Computed values

- amorphous InGaZnO₄, Zn atom (neighbours O at 1.94, 1.94, 2.12, 2.16 and 2.49 Å; nearest metal Zn at 2.89 Å; 4.74 Å from the defect) at an O vacancy (charge +1; the missing O was bonded to 1 In, 1 Ga and 2 Zn; nearest metals Ga at 1.9 Å, Zn at 2.2 Å, Zn at 2.3 Å, In at 2.5 Å and Zn at 3.3 Å): HSE06 on r2SCAN geometries (remark: a learned potential made the glass; it may ionize in a larger cell; this form is never the stable one in HSE06) net s spin on the atom (in its PAW sphere) 0.006 electrons, net p spin on the atom (in its PAW sphere) 0.004 electrons, net d spin on the atom (in its PAW sphere) 0.001 electrons